{"formula": "RaAc₂ZnS₅", "sg": "I4/mcm", "xc": "r2SCAN+rVV10", "NN Zn–S separation [angstrom]": 2.30, "NN Ac–S separation [angstrom]": 2.92, "NN Ra–S separation [angstrom]": 3.45}